With HSE06 (relaxed in HSE06), we obtain for interstitial H in amorphous In-Ga-Zn oxide (In:Ga:Zn = 1:1:2) (mean over samples, Fermi level at the conduction band minimum, against ½H2) (remark: a learned potential made the glass; the activation energy is too high, to judge by measurements) a combined formation (lowest) and long-range migration energy, E_f + E_b, in the +1 charge state of 0.27 eV. With HSE06 (relaxed in HSE06), we obtain for interstitial hydrogen in amorphous indium silicon zinc oxide (In:Si:Zn = 3:1:2) (145-atom sample no. 2, Fermi level at the conduction band minimum, against ½H2) (remark: a learned potential made the glass; the activation energy is too high, to judge by measurements on In-Ga-Zn oxides) a combined formation (lowest) and long-range migration energy, E_f + E_b, in the +1 charge state of 0.43 eV. With DD-PBE0, we obtain for H at an interstitial site in amorphous InGaZnO4 formed by cooling at 3 K/ps (168-atom sample no. 2, Fermi level at the conduction band minimum, against ½H2) (remark: a learned potential made the glass; the activation energy is too high, to judge by measurements) a combined formation (lowest) and long-range migration energy, E_f + E_b, in the +1 charge state of 0.77 eV. Calculations on H at an interstitial site in amorphous In-Zn oxide (In:Zn = 1:1 at. ratio) (162-atom sample no. 4, Fermi level at the conduction band minimum, against ½H2) with DFT (r2SCAN) (remark: a learned potential made the glass; the activation energy is too high, to judge by measurements; corrected for the glass's own relaxation) yield a combined formation (lowest) and long-range migration energy, E_f + E_b, in the +1 charge state of -0.29 eV. With HISS, we obtain for interstitial hydrogen in amorphous indium gallium zinc oxide (In:Ga:Zn = 3:1:1) (168-atom sample no. 7, Fermi level at the conduction band minimum, against ½H2) (remark: a learned potential made the glass; the activation energy is too high, to judge by measurements) a combined formation (lowest) and long-range migration energy, E_f + E_b, in the +1 charge state of 0.09 eV. With HISS, we obtain for interstitial hydrogen in amorphous indium gallium zinc oxide (In:Ga:Zn = 3:2:1) (174-atom sample no. 1, Fermi level at the conduction band minimum, against ½H2) (remark: a learned potential made the glass; the activation energy is too high, to judge by measurements) a combined formation (lowest) and long-range migration energy, E_f + E_b, in the +1 charge state of 0.51 eV. With DFT (r2SCAN), we obtain for H at an interstitial site in amorphous In-Zn oxide (In:Zn = 1:2 at. ratio) (156-atom sample no. 6, Fermi level at the conduction band minimum, against ½H2) (remark: a learned potential made the glass; the activation energy is too high, to judge by measurements) a combined formation (lowest) and long-range migration energy, E_f + E_b, in the +1 charge state of -0.13 eV. With DD-PBE0, we obtain for interstitial hydrogen in amorphous indium gallium magnesium oxide (In:Ga:Mg = 1:1:1) (mean over samples, Fermi level at the conduction band minimum, against ½H2) (remark: a learned potential made the glass; the activation energy is too high, to judge by measurements on In-Ga-Zn oxides) a combined formation (lowest) and long-range migration energy, E_f + E_b, in the +1 charge state of 1.18 eV.